{"compound": "elementary step *SiOC(CF3)(CHC(CF3)(O)) → *hfac + *Si over Rh(111)", "system": "hfac: hexafluoroacetylacetonate", "method": "harmonic transition-state theory on optB88-vdW//rev-vdW-DF2", "remark": "the same calculation in rev-vdW-DF2 missed its lab check on barriers", "log₁₀ of the forward rate constant k_f (s⁻¹) at 200 °C": 6.1, "log₁₀ of the forward rate constant k_f (s⁻¹) at 300 °C": 7.3, "log₁₀ of the forward rate constant k_f (s⁻¹) at 400 °C": 8.2, "log10 of the reverse rate constant in s⁻¹ at 300 °C, per site at unit coverages": 9.7}
{"compound": "the reaction HCOOH* → COOH* + H* on Ir(111) precovered with 11.6 F per nm²", "system": "1.03 nm² cell", "method": "harmonic transition-state theory on rev-vdW-DF2", "remark": "this method missed its lab check on clean surfaces' barriers", "log₁₀ of the forward rate constant k_f (s⁻¹) at 200 °C": 4.4, "log₁₀ of the forward rate constant k_f (s⁻¹) at 300 °C": 5.8, "log₁₀ of the forward rate constant k_f (s⁻¹) at 400 °C": 6.8, "log10 of the reverse rate constant in s⁻¹ at 300 °C, per site at unit coverages": 3.1}
{"compound": "the reaction SiCl3OCH(CH3)2* → SiCl2OCH(CH3)2* + Cl* on Si-terminated C54-TiSi2(111)", "method": "harmonic transition-state theory on rev-vdW-DF2", "remark": "this method missed its lab check on barriers", "log₁₀ of the forward rate constant k_f (s⁻¹) at 200 °C": 5.2, "log₁₀ of the forward rate constant k_f (s⁻¹) at 300 °C": 6.5, "log₁₀ of the forward rate constant k_f (s⁻¹) at 400 °C": 7.4, "log10 of the reverse rate constant in s⁻¹ at 300 °C, per site at unit coverages": -0.2, "log10 of the fraction of gas-phase collisions with the surface that lead to reaction at 300 °C": -6.3}
{"compound": "the reaction SiCl2OC(CH3)(CHC(CH3)(O))* → SiClOC(CH3)(CHC(CH3)(O))* + Cl* on Si-terminated CoSi2(111)", "method": "harmonic transition-state theory on rev-vdW-DF2", "remark": "this method missed its lab check on barriers", "log₁₀ of the forward rate constant k_f (s⁻¹) at 200 °C": 10.7, "log₁₀ of the forward rate constant k_f (s⁻¹) at 300 °C": 11.1, "log₁₀ of the forward rate constant k_f (s⁻¹) at 400 °C": 11.3, "log10 of the reverse rate constant in s⁻¹ at 300 °C, per site at unit coverages": 11.9}
{"compound": "surface decomposition of CH2OH* to CHOH* + H* on the Si termination of TaSi2(10-12)", "method": "harmonic transition-state theory on RPBE//rev-vdW-DF2", "log₁₀ of the forward rate constant k_f (s⁻¹) at 200 °C": 3.2, "log₁₀ of the forward rate constant k_f (s⁻¹) at 300 °C": 5.0, "log₁₀ of the forward rate constant k_f (s⁻¹) at 400 °C": 6.3}
{"compound": "CNH2* dissociation to CNH* + H* over Si-terminated TiSi(210) (lattice constants b < c < a)", "method": "harmonic transition-state theory on rev-vdW-DF2", "remark": "this method missed its lab check on barriers", "log₁₀ of the forward rate constant k_f (s⁻¹) at 200 °C": 3.8, "log₁₀ of the forward rate constant k_f (s⁻¹) at 300 °C": 5.5, "log₁₀ of the forward rate constant k_f (s⁻¹) at 400 °C": 6.7, "log10 of the reverse rate constant in s⁻¹ at 300 °C, per site at unit coverages": 6.3}
{"compound": "elementary step N2* → 2N* on Mo(110) with an O precoverage of 10.7 × 10¹⁴ atoms/cm²", "system": "1.12 nm² cell", "method": "harmonic transition-state theory on RPBE//rev-vdW-DF2", "remark": "the layer has a lower arrangement that the search missed; the barrier may be far too high, as the path may not begin at the reactant's lowest pose; the layer rearranges into a higher form than its reference, and a lower one may exist", "log₁₀ of the forward rate constant k_f (s⁻¹) at 200 °C": -7.5, "log₁₀ of the forward rate constant k_f (s⁻¹) at 300 °C": -4.2, "log₁₀ of the forward rate constant k_f (s⁻¹) at 400 °C": -1.9, "log10 γ (reaction probability per gas-phase collision with the surface, no blocking by the layer, 300 °C)": -17.5}
{"compound": "the reaction Ru(dmbd)(CO)3* → Ru(CO)3* + dmbd* on Ru(0001) precovered with 7.5 O per nm²", "system": "1.59 nm² cell, dmbd: 2,3-dimethylbutadiene", "method": "harmonic transition-state theory on RPBE//rev-vdW-DF2", "remark": "an adsorbed state may be short-lived; a lower path may have been missed; only an estimate, as no saddle converged; may be too fast, as any rise to the separated fragments isn't counted; the reactant is unbound in this method, so this means little", "log₁₀ of the forward rate constant k_f (s⁻¹) at 200 °C": 9.4, "log₁₀ of the forward rate constant k_f (s⁻¹) at 300 °C": 10.5, "log₁₀ of the forward rate constant k_f (s⁻¹) at 400 °C": 11.2}
{"compound": "splitting of WO(OH)* into WO* and OH* on the tetragonal WSi2(112) surface with silicon as the outermost layer", "method": "harmonic transition-state theory on RPBE//rev-vdW-DF2", "log₁₀ of the forward rate constant k_f (s⁻¹) at 200 °C": 9.2, "log₁₀ of the forward rate constant k_f (s⁻¹) at 300 °C": 9.8, "log₁₀ of the forward rate constant k_f (s⁻¹) at 400 °C": 10.2, "log10 of the reverse rate constant in s⁻¹ at 300 °C, per site at unit coverages": 5.7}
{"compound": "decomposition of CO2* into CO* and O* over Ni/Si-terminated NiSi(010) (lattice constants ordered b < a < c)", "method": "harmonic transition-state theory on rev-vdW-DF2", "remark": "this method missed its lab check on barriers", "log₁₀ of the forward rate constant k_f (s⁻¹) at 200 °C": 7.9, "log₁₀ of the forward rate constant k_f (s⁻¹) at 300 °C": 8.9, "log₁₀ of the forward rate constant k_f (s⁻¹) at 400 °C": 9.6, "log10 of the reverse rate constant in s⁻¹ at 300 °C, per site at unit coverages": 2.1, "log10 of the fraction of gas-phase collisions with the surface that lead to reaction at 300 °C": 0.0}
{"compound": "the reaction Ti(N(CH3)2)2Cl2* → Ti(N(CH3)2)2Cl* + Cl* on Al-terminated Al3Ti(110)", "method": "harmonic transition-state theory on rev-vdW-DF2", "remark": "this method missed its lab check on barriers", "log₁₀ of the forward rate constant k_f (s⁻¹) at 200 °C": 7.7, "log₁₀ of the forward rate constant k_f (s⁻¹) at 300 °C": 8.7, "log₁₀ of the forward rate constant k_f (s⁻¹) at 400 °C": 9.4, "log10 of the reverse rate constant in s⁻¹ at 300 °C, per site at unit coverages": 8.1, "log10 of the fraction of gas-phase collisions with the surface that lead to reaction at 300 °C": 0.0}
{"compound": "the reaction Ti(CH3CH(CH3)O)2(NH)* + H* → Ti(CH3CH(CH3)O)(NH)* + CH3CH(CH3)OH* on N/Ti-terminated TiN(100)", "method": "harmonic transition-state theory on rev-vdW-DF2", "remark": "this method missed its lab check on barriers; the saddle is only one stage's, and another may be higher; DFT didn't follow the whole path", "base-10 logarithm of the per-site forward rate constant in s⁻¹ at 200 °C and unit coverages": -5.1, "base-10 logarithm of the per-site forward rate constant in s⁻¹ at 300 °C and unit coverages": -2.1, "base-10 logarithm of the per-site forward rate constant in s⁻¹ at 400 °C and unit coverages": 0.1}
{"compound": "dissociation of adsorbed SiClF3 into adsorbed SiClF2 and F on the Co/Si-terminated CoSi(100) surface", "method": "harmonic transition-state theory on rev-vdW-DF2", "remark": "this method missed its lab check on barriers; only an estimate, as no saddle converged", "log₁₀ of the forward rate constant k_f (s⁻¹) at 200 °C": 6.0, "log₁₀ of the forward rate constant k_f (s⁻¹) at 300 °C": 7.0, "log₁₀ of the forward rate constant k_f (s⁻¹) at 400 °C": 7.8, "log10 of the reverse rate constant in s⁻¹ at 300 °C, per site at unit coverages": 1.3, "log10 of the fraction of gas-phase collisions with the surface that lead to reaction at 300 °C": -5.7}
{"compound": "Ir(CH3CH(CH2)CH3)(CO)3* → Ir(CO)3* + CH3CH(CH2)CH3* on the Al/Ir-terminated IrAl(110) surface", "method": "harmonic transition-state theory on optB88-vdW//rev-vdW-DF2", "remark": "the same calculation in rev-vdW-DF2 missed its lab check on barriers; a lower path, on which other bonds change too, may exist", "log₁₀ of the forward rate constant k_f (s⁻¹) at 200 °C": -1.6, "log₁₀ of the forward rate constant k_f (s⁻¹) at 300 °C": 1.0, "log₁₀ of the forward rate constant k_f (s⁻¹) at 400 °C": 2.8, "log10 of the reverse rate constant in s⁻¹ at 300 °C, per site at unit coverages": -0.7}
{"compound": "AlH2(acac)* → AlH2* + acac* on Al3Sc(111) (Al/Sc termination)", "system": "acac: acetylacetonate", "method": "harmonic transition-state theory on RPBE//rev-vdW-DF2", "remark": "the reactant is unbound in this method, so this means little", "log₁₀ of the forward rate constant k_f (s⁻¹) at 200 °C": 10.4, "log₁₀ of the forward rate constant k_f (s⁻¹) at 300 °C": 10.9, "log₁₀ of the forward rate constant k_f (s⁻¹) at 400 °C": 11.2}
{"compound": "the reaction NbF* + H* → Nb* + HF* on Si-terminated NbSi2(10-12)", "method": "harmonic transition-state theory on rev-vdW-DF2", "remark": "this method missed its lab check on barriers; only an estimate, as no saddle converged", "base-10 logarithm of the per-site forward rate constant in s⁻¹ at 200 °C and unit coverages": -11.7, "base-10 logarithm of the per-site forward rate constant in s⁻¹ at 300 °C and unit coverages": -7.0, "base-10 logarithm of the per-site forward rate constant in s⁻¹ at 400 °C and unit coverages": -3.8}